We ran HISS on an Al_Co center in CoAu2AgIn (P3m1) (substituted fraction x = 1/6) and found that its DOS near EF (about ±0.4 eV) is 0.303 states/eV per atom, its spin polarisation in the vicinity of the Fermi level is -9.15 % and its largest atomic spin magnetic moment is 2.638 μ_B.
When Al substituting for Co in HfCo2Ga (P4/mmm) (1 in 16) is calculated with HSE (remark: doubtful: the average over energy may be far from the value at the Fermi level itself, and can even change the other way), the DOS near EF (about ±0.4 eV) is 0.339 states/eV per atom.
When Sc substituting for V in A15 V3Au (Pm-3n) (1 in 24) is calculated with HSE, the DOS near EF (about ±0.4 eV) is 0.818 states/eV per atom.
We ran r2SCAN+rVV10 on MnRh2In (Fm-3m) (remark: not the ground state) and found that its DOS near EF (about ±0.4 eV) is 0.544 states/eV per atom, its spin polarisation in the vicinity of the Fermi level is 39.48 % and its largest atomic spin magnetic moment is 4.041 μ_B.
When a neutral Vac_Si center (10-fold site) in TiTaNi2Si2 (Amm2) (24-site supercell) is calculated with r2SCAN+SOC, the DOS near EF (about ±0.4 eV) is 0.607 states/eV per atom.
When Mo substituting for V (12-fold site) in V5Sb4 (I4/m) (1 in 15) is calculated with HSE, the DOS near EF (about ±0.4 eV) is 0.452 states/eV per atom.
When a neutral Ge_Pt center (next to 12 Pt) in Pt7Ge (Fm-3m) (32-site supercell) is calculated with GGA-PBEsol, the DOS near EF (about ±0.4 eV) is 0.860 states/eV per atom.
We ran HSEsol on a Fe_Co center (10-fold site) in ThCo9Si2 (I41/amd) (substituted fraction x = 1/18) and found that its DOS near EF (about ±0.4 eV) is 0.356 states/eV per atom, its spin polarisation in the vicinity of the Fermi level is -1.60 %, its total magnetization of the cell is 29.23 μ_B and its largest atomic spin magnetic moment is 2.993 μ_B.
We ran GGA-PBEsol on a Zn_Cu center in Ti2CoCu (Fm-3m) (substituted fraction x = 1/8) and found that its DOS near EF (about ±0.4 eV) is 1.179 states/eV per atom.
We ran SCAN+rVV10 on CaPtGa5 (P4/mmm) and found that its DOS near EF (about ±0.4 eV) is 0.279 states/eV per atom.
When a neutral Vac_F center (3-fold site) in MgAgF4 (P21/c) (24-site supercell) is calculated with GGA-PBEsol (remark: doubtful: the average over energy may be far from the value at the Fermi level itself, and can even change the other way), the DOS near EF (about ±0.4 eV) is 0.406 states/eV per atom.
We ran r²SCAN on a neutral C_i center in Ir4Co (C2/m) (30-site supercell) and found that its DOS near EF (about ±0.4 eV) is 0.865 states/eV per atom, its spin polarisation in the vicinity of the Fermi level is -11.02 %, its total magnetization of the cell is 13.82 μ_B and its largest atomic spin magnetic moment is 1.976 μ_B.
When In3Au3PdSn2 (P3m1) is calculated with r²SCAN, the DOS near EF (about ±0.4 eV) is 0.331 states/eV per atom.
We ran HSE on a Te_As center in Rb4PtAs2 (R-3m) (substituted fraction x = 1/8) and found that its DOS near EF (about ±0.4 eV) is 0.619 states/eV per atom.
When Ba3Al5 (P63/mmc) is calculated with WC, the DOS near EF (about ±0.4 eV) is 0.499 states/eV per atom.
When Sr3PtPd8 (C2/m) is calculated with r2SCAN+SOC, the DOS near EF (about ±0.4 eV) is 0.599 states/eV per atom.
When ZrTi2NiSi4 (Pm) is calculated with MGGAC, the DOS near EF (about ±0.4 eV) is 0.534 states/eV per atom.
We ran r2SCAN+rVV10 on a Cu_Ag center in La3Ag2Al7 (R-3m) (substituted fraction x = 1/8) and found that its DOS near EF (about ±0.4 eV) is 0.377 states/eV per atom.
We ran HSE on a Zn_Ti center in B11 TiAu (substituted fraction x = 1/16) and found that its DOS near EF (about ±0.4 eV) is 0.442 states/eV per atom.
We ran HSE on a neutral Zr_Zn center in ZrNi2Zn3 (P6/mmm) (36-site supercell) and found that its DOS near EF (about ±0.4 eV) is 0.412 states/eV per atom.
We ran r²SCAN on a Cd_Al center in V2AlC MAX phase (P63/mmc) (substituted fraction x = 1/8) and found that its DOS near EF (about ±0.4 eV) is 0.554 states/eV per atom.
When a neutral Vac_Te center (site 1 of 2) in Y8ZnP3Te4 (R-3m) (32-site supercell) is calculated with GGA-PBEsol, the DOS near EF (about ±0.4 eV) is 0.568 states/eV per atom.
When a neutral Ca_i center in Ca5SbP2 (I4/mcm) (32-site supercell) is calculated with HSE, the DOS near EF (about ±0.4 eV) is 0.188 states/eV per atom.
When a neutral Mg_i center in MgNiSi (P4/nmm) (48-site supercell) is calculated with r2SCAN+rVV10 (remark: doubtful: a label or description may not fit the structure that was computed), the DOS near EF (about ±0.4 eV) is 0.466 states/eV per atom.